Computed values

| crystal | symmetry | case | theory | remark | conduction-band effective mass [m₀] |
|---|---|---|---|---|---|
| CsInI2 | P-3m1 | - | GGA-PBE | - | 0.41 |
| 2H-WSSe | - | 2D form, 2 layers | r2SCAN+D3(BJ) | - | 0.33 |
| Ba3SrSn4O12 | Pmm2 | - | GGA-PBEsol | - | 0.27 |
| Cd3ZnTe2Se2 | #38 | - | r²SCAN | - | 0.10 |
| YInSc4Ga2N8 | C222 | - | GGA-PBEsol | - | 0.24 |
| SiGeN2O | #9 | - | SCAN | - | 0.42 |
| Y2Ga2AlInN6 | #1 | - | DFT-LDA | - | 0.38 |
| Al3In2Ga3N8 | #81 | - | PBE+D3(BJ) | - | 0.18 |
| MgZnSn2O6 | #146 | - | r2SCAN+D3(BJ) | - | 0.26 |
| Hg2GeO4 | #70 | 2D form, 1 layer | PBE+D3 | - | 0.61 |
| InGaAl2O6 | #8 | - | GGA-PBEsol | - | 0.28 |
| In4AlAs2P2Sb | C2 | - | GGA-PBEsol | - | 0.03 |
| Pb4Ga2NbVO12 | #139 | - | GGA-PBEsol | doubtful: the gap is so narrow that the bands may be inverted | 0.44 |
| TaNbV2Se10 | #8 | - | PBE+D3(BJ) | doubtful: the gap is so narrow that the bands may be inverted | 1.61 |
| orthorhombic perovskite magnesium metagermanate | - | - | PBEsol+D3(BJ) | - | 0.38 |
| Sc2InCu3O6 | #12 | - | LDA+U | - | 0.60 |